DFT results

O interstitial close to the SiO2/Si(001) interface, 1.5% biaxially compressed, d = 0.1 Å into Si from interface 1, 2-fold Si coordination for q = 0, 2-fold for q = -2 by TASK (remark: one site in one model; a metastable level in HSE06; its rebonding leaves an atom further out short of a bond; the same calculation in HSE06 missed its lab check) -> (-1/-2) charge transition level above the Si VBM 0.78 eV